Calculated properties

- CuInTeS (space group Cc): r2SCANh theoretical Eg (direct) 1.07 eV, theoretical Eg (with SOC) 1.00 eV, density 5.54 g cm⁻³, E_compound − E_competing phases 27 meV per atom